DFT results

Q: What does r2SCAN+D3(BJ) give for the (10-10) surface of AuRhO2 (space group P63/mmc) (5.3 Å film)?
A: The surface energy σ is 1.43 J/m².

Q: What does r2SCAN+SOC give for a S_As center in In4NPAs2 (space group P-42m) (substitution level 1/8)?
A: The substitutional energy is -0.91 eV.

Q: What does AM05 give for Co8Si (space group I4/mmm) (remark: doubtful: it includes the strain energy of another functional's geometry)?
A: The formation energy is -0.13 eV atom⁻¹.

Task: estimate the r2SCAN-L result for MgIrRhAl (space group F-43m).
Answer: DOS within ~0.4 eV of EF 0.305 states/eV per atom

Q: What does r2SCAN+rVV10 give for a Ni_Cu center in Cu2Al3 (space group P-3m1) (substitution level 1/12)?
A: The DOS within ~0.4 eV of EF is 0.231 states/eV per atom.

Task: estimate the HSEsol result for a neutral Co-on-Pt antisite in Fe2CoPtB2 (space group Fmm2) (36-atom cell).
Answer: DOS within ~0.4 eV of EF 0.304 states/eV per atom, spin polarization near the Fermi level -34.24 %, total spin moment ms of the cell 42.77 Bohr magnetons and maximum local spin moment 2.922 Bohr magnetons

Task: estimate the HSE12s result for a Ru_Nb center in Nb (substitution level 1/32).
Answer: DOS within ~0.4 eV of EF 1.169 states/eV per atom

Task: estimate the hybrid DFT (HSE06) result for the (001) surface of HfCoSi2 (space group Cmcm) (7.8 Å film).
Answer: DOS within ~0.2 eV of EF 0.318 states/eV per atom

Q: What does DFT (r2SCAN) give for a Cu_Mg center in MgHfAl2 (space group P4/mmm) (substitution level 1/8)?
A: The DOS within ~0.4 eV of EF is 0.290 states/eV per atom.

Task: estimate the DFT (r2SCAN) result for a neutral Ta_Mo center (site 3 of 3) in ordered Ta0.2Nb0.8Mo (space group P4/mmm) (40-site supercell).
Answer: average displacement of first-nearest-neighbor atoms away from the defect site 0.028 Å and maximum atomic displacement in the host lattice 0.029 Å

Task: estimate the DFT (r2SCAN) result for the (010) facet of Rh4NiZn (space group C2/m) (thickness t = 3.9 Å).
Answer: average nearest-neighbour interatomic distance 2.505 Å, distance between the top and bottom atomic planes of the slab 2.458 Å and minimum interatomic distance 2.457 Å

Q: What does BEEF-vdW give for InSbTe2 (space group P21/m) (remark: without LO-TO splitting)?
A: The highest optical phonon frequency at Γ is 139 1/cm.

Task: estimate the DFT (LDA) result for a 2D slab of ordered Hf0.75Ti0.25S2 (space group R-3m) (2L).
Answer: E_vac − E_VBM 6.36 eV

Q: What does optB86b-vdW give for an Al_B center (6-fold site) in Ru2B3 (space group P63/mmc) (substitution level 1/24) (remark: doubtful: it includes the strain energy of another functional's geometry)?
A: The substitutional energy is 1.56 eV.

Q: What does r2SCAN+SOC give for the (001) facet of Ti4Pd4Au3 (space group I4/mmm) (thickness t = 15.7 Å) (remark: doubtful: it includes the strain energy of another functional's geometry)?
A: The surface energy σ is 2.06 J/m².

Task: estimate the TASK result for neutral vanadium on the Mo site in TaVMoC2 (space group R3m) (35-site supercell).
Answer: DOS within ~0.4 eV of EF 0.549 states/eV per atom

Q: What does DFT (r2SCAN) give for a neutral C interstitial in RuIrO4 (space group Cmmm) (24-atom cell, from the pure elements) (remark: doubtful)?
A: The formation enthalpy is 3.79 eV.

Q: What does SCAN+rVV10 give for MnNiSe2O8 (space group P-3m1) (remark: not the ground state)?
A: The maximum local spin moment is 4.598 Bohr magnetons.

Task: estimate the hybrid DFT (HSE06) result for the (11-20) surface of CaMgCu2P2 (space group P-3m1) (7.9 Å film).
Answer: calculated direct gap Eg,dir 1.052 eV

Q: What does WC give for the (101) facet of NaTlO2 (space group I41/amd) (thickness t = 12.8 Å) (remark: doubtful: it includes the strain energy of another functional's geometry)?
A: The surface energy σ is 0.62 J/m².

Task: estimate the PBEsol+D3(BJ) result for a neutral H_i center in CaLa2Se4 (space group P2/m) (pure-element reservoirs, 28-atom supercell) (remark: doubtful: it includes the strain energy of another functional's geometry).
Answer: formation enthalpy 0.85 eV

Q: What does hybrid DFT (HSE06) give for the (11-20) facet of Rh2Au3Zn4 (space group P-3m1) (thickness t = 8.6 Å)?
A: The calculated bandgap energy is 0.00 eV.

Task: estimate the DFT (r2SCAN) result for V2Al2B (space group Amm2).
Answer: DOS within ~0.4 eV of EF 0.562 states/eV per atom

Q: What does DFT (LDA) give for the (100) facet of CaMnFeGe2 (space group I-4m2) (thickness t = 3.9 Å)?
A: The DOS within ~0.2 eV of EF is 0.622 states/eV per atom, the spin polarization near the Fermi level is 13.45 % and the maximum local spin moment is 3.490 Bohr magnetons.

Q: What does hybrid DFT (HSE06) give for the (100) facet of Sc3AsTe (space group P21/m) (thickness t = 19.2 Å) (remark: doubtful: it includes the strain energy of another functional's geometry)?
A: The surface energy σ is 0.97 J/m².

Task: estimate the DFT (LDA) result for the (11-20) facet of In3AlAs2Sb2 (space group P3m1) (thickness t = 4.4 Å) (remark: doubtful: it includes the strain energy of another functional's geometry).
Answer: surface energy σ 0.43 J/m²

Q: What does DFT (r2SCAN) give for Y4GaScN6 (space group C2/m)?
A: The electron effective mass is 0.30 m_0.

Task: estimate the r2SCAN+D3(BJ) result for the (100) facet of CsK2AsO4 (space group I-42m) (thickness t = 9.6 Å).
Answer: EA 1.85 eV

Task: estimate the hybrid DFT (HSE06) result for the (10-10) facet of HfZr2Ru3 (space group P-3m1) (thickness t = 3.9 Å).
Answer: E_vac − EF 3.63 eV

Task: estimate the optB88-vdW result for an As_Se center in Pb4SSeTe2 (space group R-3m) (substitution level 1/4) (remark: doubtful: it includes the strain energy of another functional's geometry).
Answer: substitutional energy 1.61 eV

Q: What does r2SCAN+SOC give for a neutral V_Nb center (14-fold site) in Nb6WPt (space group I4/mmm) (32-site supercell)?
A: The DOS within ~0.4 eV of EF is 0.850 states/eV per atom.

Task: estimate the PET-OMat-S (machine-learned potential) result for the (100) facet of UIr2Ge2 (space group P4/nmm) (thickness t = 6.2 Å) (remark: not the ground state).
Answer: surface energy σ 1.35 J/m²